DFT results

DFT-PBEsol gives the (110) face of RuPt (P4/mmm, No. 123) (9.5-Å-thick slab) a theoretical band gap of 0.00 eV.

HSEsol predicts that the (10$\bar{1}$0) face of ZrNiGe (P6$_3$mc, No. 186) (10.6-Å-thick slab) has a theoretical band gap of 0.00 eV.

hybrid DFT (HSE06) gives the (101) face of La$_5$Ag$_4$Cu (P4/mmm, No. 123) (10.8-Å-thick slab) a theoretical band gap of 0.00 eV.

PBEsol+DMFT predicts that Tl2LiMnH6 (P-3m1) has a theoretical band gap of 0.00 eV.

rev-vdW-DF2 gives MnSnS$_3$ (P2$_1$/m, No. 11) a theoretical band gap of 0.00 eV.

DFT-PBEsol predicts that InP (P4$_2$/mnm, No. 136) has a theoretical band gap of 0.70 eV. When InP (phase not stated) is measured, the band gap is 1.42 eV (direct, at low temperature).

DFT (LDA) predicts that the (110) face of Mg$_2$La$_8$In (C2/m, No. 12) (10.4-Å-thick slab) has a theoretical band gap of 0.00 eV.

HISS gives MgZr$_2$Ti (P4/mmm, No. 123) a theoretical band gap of 0.00 eV.

r²SCAN+SOC predicts that BaAg$_2$Al$_2$ (P4/nmm, No. 129) has a theoretical band gap of 0.00 eV.

hybrid DFT (HSE06) gives RbLiWO$_4$ (I$\bar{4}$, No. 82) a theoretical band gap of 6.37 eV.

HISS+SOC predicts that Hf$_3$PdNiCuAl$_3$ (P$\bar{6}$, No. 174) has a theoretical band gap of 0.00 eV.

DFT (LDA) gives Ag3La2GaO6 (C2/m) a theoretical band gap of 1.89 eV.

hybrid DFT (HSE06) gives the (110) face of TiNb$_2$Mo (F$\bar{4}$3m, No. 216) (9.1-Å-thick slab) a theoretical band gap of 0.00 eV.

r²SCAN+rVV10 predicts that the (010) face of ordered Ga$_{0.2}$Al$_{0.8}$As$_{0.2}$Sb$_{0.8}$ (Imm2, No. 44) (10.7-Å-thick slab) has a theoretical band gap of 0.91 eV.

HSE03 gives NiSiP$_2$ (P3m1, No. 156) a theoretical band gap of 0.00 eV.

optB88-vdW predicts that a two-dimensional crystal of Sr$_2$TeBr$_2$ (R$\bar{3}$m, No. 166) (2 monolayers) has a theoretical band gap of 2.84 eV.